DFT results

Formula, Space group, Theory, Result
cubic NiPtC6N6, "Fm-3m, #225", DFT (PBEsol), largest local spin magnetic moment μ_spin 1.552 μB
tetragonal WVO5, "P4/n, #85", DFT (r2SCAN), largest local spin magnetic moment μ_spin 0.972 μB; median energy of optical transitions 6.332 eV